First-principles data

K2CrSe2 (space group Immm) by r2SCAN => enthalpy of formation -1.1 eV/atom
tetragonal VCrP (space group P4/nmm), spin polarization neglected by PBE => enthalpy of formation -0.6 eV/atom
cubic VFe2Co (space group Fm-3m) by r2SCAN => enthalpy of formation -0.1 eV/atom